Simulation summary

Formula; Space group; Functional; Result
Li3AmBr6; C2; r2SCAN+rVV10; Am local moment 5.85 μ_B
AsO₆Rh₂; Pnnm, no. 58; DFT (r2SCAN); Rh local moment 0.23 μ_B